DFT results

When a C atom (bonded to 3 H and Hf, and to Si of the surface) of intact adsorbed HfCp2Me2 on dried a-SiO2 slab with a free OH coverage of 1.4 nm⁻² and strained Si exposed at the surface (surface coverage 0.69 nm⁻²) is calculated with r2SCAN+rVV10 (remark: one small patch, and a learned potential made the glass; the surface is metastable, as it has a lower form; partly dissociated, with a bond stretched by over 18%; at best metastable, as a reacted form is lower), the shortest bond length C-H is 1.09 Å, the longest bond length C-H is 1.11 Å, the bond length C-Hf is 2.45 Å, the bond length C-Si (to the surface) is 1.93 Å and the height above the adsorbate-free surface's top heavy atom is 0.3 Å. When a C atom (in C5H7O2; bonded to 3 H and C; one of 2 alike) of reacted acetylacetone (enol) (split into C5H7O2 (on Al) and H (on O)) on bare non-crystalline Al2O3 (surface coverage 0.90 nm⁻²) is calculated with r2SCAN+rVV10 (remark: one small patch, and a learned potential made the glass; other products may be lower), the shortest bond length C-H is 1.09 Å, the longest bond length C-H is 1.10 Å, the bond length C-C is 1.49 Å and the height above the adsorbate-free surface's top heavy atom is 1.7 Å.